Computed values

Q: What does B2GP-PLYP-D3(BJ)//ωB97X-D3(BJ) give for the gas-phase dissociative ionization e⁻ + GaMe(SMe) → GaMe + SMe⁺ (rearranged) + 2 e⁻ (remark: not checked against measurements)?
A: The reaction threshold energy from thermochemistry at 0 K is 9.76 eV.

Q: What does LDA give for tetragonal (P42/nmc) ZrO2 with uncompensated vacancies on 1.56% of the O sites (clamped to the polar phase's (111) plane at 0% biaxial strain, in its own lowest orientation, Zr32O63 cell) (remark: not checked against measurements)?
A: The calculated bandgap (counting any defect levels) is 1.05 eV.

Task: estimate the PBEsol result for the polar Pca2₁ phase of ZrO2 with 6.25 cat.% Ba and 6.25 cat.% W (cell relaxed to zero stress, single Zr28Ba2W2O64 SQS, all units switched together via the tetragonal structure) (remark: the same calculation in r2SCAN+rVV10 missed its lab check; probably an upper bound; the tetragonal structure is distorted; real films switch at far lower fields).
Answer: E_c (intrinsic, max. path slope, forward) 8.8 MV/cm and homogeneous-switching coercive field from the path's steepest slope, backward 9.3 MV/cm

Q: What does r²SCAN give for v_Ca in fluorite calcium fluoride (net magnetization 1 μB (q = +1), 0 μB (q = 0)) (remark: a lower electronic state was found; such values missed their lab check)?
A: The relaxation energy in charge state 0, from the equilibrium geometry of charge state +1 is 2.96 eV.

Task: estimate the r²SCAN result for P interstitial in a-Mo2C (inserted into the largest voids, then relaxed, average over sites) (remark: not checked against measurements; a learned potential made the glass).
Answer: solution energy referenced to bulk P -0.27 eV

Q: What does transition-state theory on PBEsol give for a Sn adatom on Rh(110) (remark: the same calculation in r2SCAN+rVV10 missed its lab check on barriers)?
A: The rate constant k_hop(25 °C) per path, easiest direction is 46000 s⁻¹, the rate constant k_hop(100 °C) per path, easiest direction is 1.5e+06 s⁻¹, the rate constant k_hop(250 °C) per path, easiest direction is 8.2e+07 s⁻¹ and the rate constant k_hop(400 °C) per path, easiest direction is 7.5e+08 s⁻¹.

Q: What does transition-state theory on HSE06-D3(BJ)//r²SCAN+rVV10 with a ωB97M-V cluster correction give for the etch step (*Ge)(*GeH)(*Si)Si(OH) + HF(g) → (*Ge)(*Si)SiF(OH) + *GeH2 (HF breaking the Si-Ge dimer bond) on Si0.5Ge0.5(100) with each Si–Ge dimer capped by OH at Si and H at Ge, alternating sides along the row (Si site, nearest neighbors before the step: O 1.66 Å, Si 2.36 Å, Ge 2.40 Å, Ge 2.46 Å, bond broken: 2.46 Å, cell area: 1.22 nm²) (remark: r2SCAN+rVV10 missed its lab check on barriers; one random arrangement of the alloy)?
A: The log10(k/s⁻¹) for barrier crossing from the adsorbed state at 25 °C is -16.1, the log10(k/s⁻¹) for barrier crossing from the adsorbed state at 250 °C is -3.7 and the log10(k/s⁻¹) for barrier crossing from the adsorbed state at 600 °C is 3.0.

Q: What does LDA on r²SCAN+rVV10 geometries give for a free-standing Hf0.5Zr0.5O2 slab (parent phase: polar orthorhombic Pca21, orientation: (111), cation layers: 6) (polar axis c, Hf and Zr in alternate planes, 1×2 cell, with 2 × (OH⁻ added on the positive face and H⁺ added on the negative face), doped with 1 Si for Hf per 91 Å² cell, dopants in the middle layers) (remark: not checked against measurements)?
A: The E_sol (α-cristobalite in, m-HfO2 out) is 1.921 eV per Si.

Task: estimate the PBE0-D3(BJ)/SMD//B3LYP-D4 result for the aqueous cleavage of the Si-H bond of Si-H on the dimer of a nine-atom cage cut from Si(100) and capped with H (a cluster model of silicon) by OH⁻ with N(CH3)4⁺ (reactants plus 3 explicit H2O, preformed etchant complex conc. 1 M, associative mechanism) (remark: this method missed its lab check).
Answer: Gibbs free energy barrier at 25 °C (largest rise from the reactants or any preceding minimum) 59.5 kJ/mol and log10 of the Eyring rate constant per bond (s⁻¹) at 25 °C and 1 M preassociated etchant 2.4

Task: estimate the RPBE//r²SCAN+rVV10 result for the ligand transfer O* + GeF4 → O-GeF3* + F*, which hands F to a top Zn atom (originally bonded to 3 O) on unmodified (10-10) surface of B4-type (wurtzite) ZnO (1.34 nm² surface cell) (remark: not checked against measurements; a higher saddle may lie on the way; the saddle covers only a later part of the step).
Answer: forward activation barrier starting from the adsorbed reactant 0.73 eV and E_TS relative to the separated reactants -0.59 eV

Q: What does HSE06 give for a Si dangling bond with three Si back-bonds in the near-interface region of Si(001) covered by HfO2 (0.7 Å into the Si from interface 2, the lower (001) face of Si against HfO2, total charge 0, reaction: among the atoms of Si-H + HCl, a step that breaks Si-H, O-H and Hf-Cl and forms Si-Cl, Hf-Cl, Hf-H and H-H) (remark: one path at one site in one model; not checked against measurements)?
A: The initial-state energy relative to the isolated neutral passivated site and gas-phase HCl is -0.10 eV and the energy of the reaction end point, taking the isolated charge-neutral passivated site plus HCl(g) as zero is -0.24 eV.

Q: What does RPBE//rev-vdW-DF2 give for the reaction Ru(hfac)2(CO)2(g) + 12 O3(g) + 5 H2(g) → Ru(s) + 6 CO2(g) + 6 CO(g) + 12 O2(g) + 12 HF(g) (hfac: hexafluoroacetylacetonate) (remark: this method missed its lab check, putting depositions too far uphill)?
A: The ΔE_rxn (electronic) is -44.40 eV, the Gibbs free energy change at 200 °C for gaseous reactants and products each at 1 bar is -57.73 eV, the Gibbs free energy change at 300 °C for gaseous reactants and products each at 1 bar is -60.54 eV and the Gibbs free energy change at 400 °C for gaseous reactants and products each at 1 bar is -63.30 eV.

Task: estimate the HISS result for V_O + N near the interface of a-La2O3 on a-SiO2 (0.5 Å deep in a-La2O3, measured from interface 1) (remark: one site in one model; includes a wider rearrangement of the stack; the same calculation in HSE06 missed its lab check).
Answer: (+2/+1) charge transition level above the a-La2O3 VBM 2.18 eV

Task: estimate the r²SCAN result for indium arsenide in F-43m (shear plane (111), shear direction [11-2], isotropic tension held at 2 GPa, remaining stresses relaxed, with the hydrostatically expanded crystal as the stress and strain reference).
Answer: bond distance r_In–As (bond with the largest elongation, shear strain 0%) 2.679 angstrom, bond distance r_In–As (bond with the largest elongation, shear strain 1.4%) 2.680 angstrom, bond distance r_In–As (bond with the largest elongation, shear strain 3.5%) 2.681 angstrom, bond distance r_In–As (bond with the largest elongation, shear strain 7%) 2.684 angstrom, bond distance r_In–As (bond with the largest elongation, shear strain 10.5%) 2.689 angstrom and bond distance r_In–As (bond with the largest elongation, shear strain 14%) 2.696 angstrom

Task: estimate the HSE06 on r²SCAN+rVV10 geometries result for monoclinic Y:HfO2 (space group P21/c) with 6.25% Y on the cation sublattice, 1.56% compensating vacancies on the O sublattice and sequential dopant filling of adjacent cation layers perpendicular to the polar phase's c axis (Hf30Y2O63 supercell, zero stress) (remark: not checked against measurements).
Answer: highest occupied state relative to that of the ferroelectric Pca2_1 phase (anion alignment) 0.02 eV and ΔE_C relative to the polar Pca21 phase (aligned at the anions) 0.38 eV

Q: What does transition-state theory with Eckart tunneling on PBE0-D3(BJ)//ωB97X-D3(BJ) give for the gas-phase reaction RhCp(CO)2 + CH3SH = Rh(CH3S)(CO)2 + CpH (remark: the same calculation in ωB97M-V missed its lab check on rates; part of the path wasn't followed, so the barrier may be higher)?
A: The common logarithm of the high-pressure limiting rate coefficient in cm³ molecule⁻¹ s⁻¹ at 100 °C is -23.6, the common logarithm of the high-pressure limiting rate coefficient in cm³ molecule⁻¹ s⁻¹ at 200 °C is -21.0, the common logarithm of the high-pressure limiting rate coefficient in cm³ molecule⁻¹ s⁻¹ at 300 °C is -19.7 and the common logarithm of the high-pressure limiting rate coefficient in cm³ molecule⁻¹ s⁻¹ at 400 °C is -19.0.

Task: estimate the LAK ΔSCF on r²SCAN geometries result for an In atom (neighbours O at 2.01, 2.04, 2.09 and 2.19 Å; nearest metal In at 3.25 Å; 2.42 Å from the defect) at an O vacancy (charge +2; the missing O was bonded to 3 In; nearest metals In at 2.3 Å, In at 2.4 Å, In at 2.4 Å, In at 3.2 Å and In at 3.5 Å) in amorphous In-Zn mixed oxide with a molar In-to-Zn ratio of 5:1 (remark: not checked against measurements; a learned potential made the glass; without the cell's charged background, about 0.2 eV higher per unit of positive charge).
Answer: In 3d chemical shift in binding energy, referenced to the average of all In sites in the defect-free film 0.52 eV

Q: What does HSE06 on r²SCAN geometries give for an O atom (bonded to 1 In, 1 Ga and 1 Zn; to 1 In and 2 Ga without the defect; 3.28 Å from the defect) at interstitial H (charge -1; as a hydroxyl; nearest metals Ga at 2.4 Å, Ga at 2.5 Å, In at 3.1 Å, Ga at 3.3 Å and Ga at 3.3 Å) in amorphous oxide with a metal composition of In:Ga:Zn = 1:2:1 (remark: such values missed their lab check; a learned potential made the glass; metals trap two of the electrons, and in HSE06 such forms are almost never as stable as charge +1; includes a lasting rearrangement of the glass)?
A: The C_Q(¹⁷O) is 4.45 MHz.

Q: What does rev-vdW-DF2 on r²SCAN+rVV10 geometries give for the reaction C=C + HBr → C(Br)-CH of one molecule with one C=C bond in hydrogenated amorphous carbon (a-C:H) with 36% H (modelled as C96H54) (at one 1.37 Å bond picked for a low product, with the attacked C bonded to 1 H and 2 C, and the double bond's other C to 3 C at angles of 108° and 127° to the bond) (remark: not checked against measurements; the glass is a bond-switching model; other bonds change too; the molecule is no longer intact at the start)?
A: The pre-reactive complex energy relative to the separated reactants (free molecule and empty glass) is -1.47 eV.

Task: estimate the ωB97M-V/C-PCM//B3LYP-D4 result for the aqueous cleavage of the Si-O bond of SiF3-OSi(OH)3 (a cluster model of SiO2) by H3PO4 (1 further explicit water, etchant at 1 mol/L, associative path) (remark: this method missed its lab check).
Answer: free energy of the pre-reaction complex with respect to the isolated reactants at 25 °C 14.2 kJ/mol, Gibbs energy change from the separated reactants to the first intermediate (adduct) at 25 °C 2.7 kJ/mol, ΔG of TS2 vs. separated reactants (Si–O formation, 25 °C) 27.7 kJ/mol, ΔG of the second intermediate vs. separated reactants (adduct, 25 °C) 21.1 kJ/mol, Gibbs energy ΔG at 25 °C of the third intermediate (an adduct) referenced to infinitely separated reactants 38.6 kJ/mol and free energy of the Si–O bond-breaking transition state TS4 relative to the isolated reactants at 25 °C 47.3 kJ/mol

Q: What does PBEsol on r²SCAN geometries give for La_W in tungsten mononitride in Pm-3m (remark: not checked against measurements)?
A: The dissolution energy of La with elemental bulk La and W as reference states is 4.12 eV.

Q: What does CCSD(T)//ωB97X-D3(BJ) give for the gas-phase dissociation TiCl2(NEtMe) → TiCl2 + NEtMe (remark: not checked against measurements)?
A: The bond dissociation energy at 0 K is 3.70 eV.

Q: What does r²SCAN give for the (C_Si–v_O) defect complex in low quartz (silica) (spin state with total moment 0 μB for defect charge +2 and 1 μB for defect charge +1, metastable form of the defect at charge +1) (remark: one charge is never the lowest (negative U); an unsure charge correction; such energies were too low in their lab check)?
A: The E_em^vert (e⁻ capture, initial q = +2) is 1.17 eV, the vertical optical transition energy for electron ionization at q = +1 is 5.72 eV, the vertical photoluminescence energy for hole capture at charge +1 is 0.89 eV and the vertical optical transition energy for hole ionization at q = +2 is 5.44 eV.

Task: estimate the r²SCAN ΔSCF on r²SCAN+rVV10 geometries result for a surface N atom (bonded to 2 Si, and to C of the adsorbate; 0.3 Å below the adsorbate-free surface's top heavy atom) beside reacted Pt(MeCp)Me3 (split into C9H15Pt (on N and Si) and H (on N)) on clean β-Si3N4(0001) surface (surface concentration Γ = 0.67 nm⁻²) (remark: its lab check passed, but had no case like this; the surface is metastable, as it has a lower form; other products may be lower).
Answer: E_B(N 1s) (adsorbate-free surface E_vac = 0, calibrated to one experimental line) 403.25 eV, ΔBE(N 1s) vs. the substrate peak 0.61 eV, initial-state term of ΔE_B(N 1s) relative to the substrate line 0.49 eV and relaxation contribution to the N 1s chemical shift with respect to the substrate peak 0.12 eV

Q: What does r²SCAN give for nitrogen substituting for oxygen together with added hydrogen near the amorphous Al2O3/amorphous InGaZn4O7 interface (2.2 Å deep in a-InGaZn4O7, measured from interface 1) (remark: one site in one model; not checked against measurements)?
A: The H binding energy relative to interstitial H 6.9 Å into a-InGaZn4O7, positive if bound, E_F at midgap of a-InGaZn4O7 is 0.22 eV and the H binding energy relative to interstitial H 6.9 Å into a-InGaZn4O7, positive if bound, E_F at the CBM of a-InGaZn4O7 is 0.58 eV.

Q: What does r²SCAN give for Mo interstitial in a-TeO2 (q = +2, average of the lowest-energy sites of the cells) (remark: a learned potential made the glass)?
A: The Bader charge of Mo is 2.84 e and the total spin moment of the cell is 0.0 μ_B.

Task: estimate the r²SCAN result for the (S_Ge–F_i) defect complex in diamond-cubic germanium (experimental lattice constants, q = -1) (remark: such values missed their lab check; one k-point can split like atoms by about 0.3 eV).
Answer: mean initial-state Ge 2p binding energy shift of 2 atoms at 4.2 Å from the defect centre, relative to the pristine crystal -0.26 eV, mean initial-state Ge 2p binding energy shift of 2 atoms at 4.4 Å from the defect centre, relative to the pristine crystal -0.21 eV, initial-state shift in Ge 2p core-electron binding energy (ΔCEBE) from its perfect-crystal value, for a single atom 4.5 Å from the defect center -0.68 eV and initial-state shift in Ge 2p core-electron binding energy (ΔCEBE) from its perfect-crystal value, for a single atom 4.9 Å from the defect center -0.15 eV

Q: What does HSE06 (relaxed in HSE06) give for F on O's site in amorphous Ga-Zn oxide (Ga:Zn = 2:1) (at an O site originally bonded to Ga at 1.84 Å, Ga at 1.86 Å, Ga at 1.89 Å) (remark: a learned potential made the glass; not checked against measurements; one site in one model; a lower form exists)?
A: The Fermi level, counted upwards from the conduction band minimum, at which the ion takes two electrons and parts into a neutral O vacancy and a distant ion (charge +1) is 0.19 eV.

Task: estimate the HSE06 result for the (Ge_Zr–Sc_Zr) defect complex in monoclinic zirconium dioxide in P21/c (charge 0, spin 1/2, about C1 symmetry, nucleus: Ge with 6 O at 1.86 to 2.02 Å, part of the defect, 1.86 Å from the atom with the most spin) (remark: a lower, rearranged state exists; the isotropic part lacks core polarization).
Answer: smallest-magnitude principal value of the ⁷³Ge hyperfine tensor 7.46 MHz, ⁷³Ge hyperfine principal value A_2 (ordered by magnitude) 7.57 MHz and largest-magnitude principal value of the ⁷³Ge hyperfine tensor 8.22 MHz

Q: What does RPBE//rev-vdW-DF2 give for the reaction Co(tmeda)Cl2* + Si* → Co(tmeda)Cl* + SiCl* on Si-terminated CoSi2(111) (tmeda: tetramethylethylenediamine) (remark: the barrier may be too low, as DFT didn't follow the whole path; a lower minimum lies just before the saddle)?
A: The barrier height from the separately adsorbed reactants is 0.09 eV.

Task: estimate the LDA result for the polar Pca2₁ phase of HfO2 with 3.12 cat.% La and 3.12 cat.% P (σ = 0, single SQS configuration, Hf30LaPO64) (remark: not checked against measurements).
Answer: unit-cell edge length a 5.199 angstrom, b lattice parameter 4.991 angstrom and c 5.035 angstrom

Q: What does harmonic transition-state theory on optB88-vdW//rev-vdW-DF2 give for the reaction Ir(CH2CHCHCH2)(Cp)* → Ir(cyclo[CCHCHCHCH])(CH2CHCHCH2)* + H* on Ir(111) precovered with 5.6 CO per nm² (surface cell area 1.61 nm²) (remark: the same calculation in rev-vdW-DF2 missed its lab check on clean surfaces' barriers; the barrier may be too low, as DFT didn't follow the whole path; may be too fast, as any rise to the separated fragments isn't counted)?
A: The log10(k_f/s⁻¹) at 200 °C is 10.4, the log10(k_f/s⁻¹) at 300 °C is 10.8 and the log10(k_f/s⁻¹) at 400 °C is 11.1.